{"compound": "YBiO2Se", "space_group": "No. 63", "method": "HSE06", "volume [Å³/atom]": 17.9}